Simulation summary

Within r2SCAN, 3 H added to a Ga vacancy near the interface of a-HfO2 deposited on a-InGa3Zn2O8 (3.0 Å into the a-InGa3Zn2O8 from interface 1) (remark: one site in one model; a metastable level in HSE06; includes a wider rearrangement of the stack; an unsure charge correction; the same calculation in HSE06 missed its lab check) is found to have a transition level above valence band of amorphous InGa3Zn2O8 (+3/+2) of 0.95 eV and a transition level above valence band of amorphous InGa3Zn2O8 (+2/0) of 0.50 eV.